First-principles data

formula, system, functional, remark, result
Pnnm CaBr2(010) on F-43m CdTe(100), -, r2SCAN+rVV10 with HSE06 band edges, -, valence band lineup (CaBr₂ measured from CdTe) -2.26 eV; conduction band lineup (CaBr₂ measured from CdTe) 2.34 eV
amorphous Sr₀.₇La₀.₃O₀.₇N₀.₃ gate dielectric on monolayer WS₂, -, dielectric-dependent PBE0, a learned potential made the glass; this method failed its lab check, calculated dielectric film band gap (Eg) 1.981 eV
"Bi₀.₅La₀.₅InO₃/PbHfO₃ interface, pseudomorphic on PbHfO₃(001)", -, a dielectric-dependent hybrid + spin-orbit coupling, this method failed a lab check: barrier for electrons, conduction band lineup (PbHfO3 measured from Bi0.5La0.5InO3) -0.351 eV
"In0.875Ga0.125As0.8125Sb0.1875/Ga0.375Al0.625Sb interface, pseudomorphic on Ga0.375Al0.625Sb(001)", -, HSE06 + spin-orbit coupling, -, conduction band lineup (Ga0.375Al0.625Sb measured from In0.875Ga0.125As0.8125Sb0.1875) 1.340 eV; valence band lineup (In0.875Ga0.125As0.8125Sb0.1875 measured from Ga0.375Al0.625Sb) -0.139 eV; calculated band gap of In₀.₈₇₅Ga₀.₁₂₅As₀.₈₁₂₅Sb₀.₁₈₇₅ 0.109 eV; calculated band gap of Ga0.375Al0.625Sb 1.310 eV
Se in place of Si at the interface of NiSi2(001) on Si(001), 1.69×10¹⁴ per cm², HSE06, a lone dopant may differ; an idealized interface; the same calculation in r2SCAN failed its lab check, n-type Schottky barrier ΦBn 0.30 eV; SBH for holes 0.85 eV
β-In0.5Ga1.5O3/β-Al0.25In0.5Ga1.25O3 on β-Al0.25In0.5Ga1.25O3(010), -, a dielectric-dependent hybrid + spin-orbit coupling, this method failed a lab check: barrier for holes, valence band lineup (β-In₀.₅Ga₁.₅O₃ measured from β-Al₀.₂₅In₀.₅Ga₁.₂₅O₃) -0.065 eV
Ni₂Si/GaAs (110), -, r2SCAN with HSE06 band edges, this method failed a lab check: a barrier's change between two contacts on one III–V crystal; this method failed a lab check: a barrier's change between two nitrides or other such compounds on Si or Ge, n-type Schottky barrier height 0.57 eV; p-type Schottky barrier height 0.65 eV
BaWO₄ (001)/InGaAs₂ (001) [zincblende (100)], -, r2SCAN+rVV10, -, work of interfacial separation 0.72 J/m2; closest atomic contact across the interface 2.11 Å; interface dipole barrier -1.22 eV
Ta₂Ni/diamond (111), -, r2SCAN with HSE06 band edges, this method failed its lab check, n-type Schottky barrier height 3.91 eV; p-type Schottky barrier height 1.38 eV
PtBi/GaN (0001), -, r2SCAN, -, interfacial energy γ 1.42 J/m2
film of Ca₄Bi₂O (001) on AlP (100), -, r2SCAN+rVV10 with HSE06 band edges, -, valence band lineup (Ca₄Bi₂O measured from AlP) 1.47 eV; conduction band lineup (Ca₄Bi₂O measured from AlP) 0.13 eV
"Ga₀.₃₇₅Al₀.₆₂₅Sb/Al₀.₉₃₇₅In₀.₀₆₂₅Sb interface, pseudomorphic on GaSb(001)", -, HSE06 + spin-orbit coupling, -, conduction band lineup (Al0.9375In0.0625Sb measured from Ga0.375Al0.625Sb) -0.018 eV; valence band lineup (Ga0.375Al0.625Sb measured from Al0.9375In0.0625Sb) 0.119 eV; calculated band gap of Ga0.375Al0.625Sb 1.302 eV; calculated band gap of Al0.9375In0.0625Sb 1.402 eV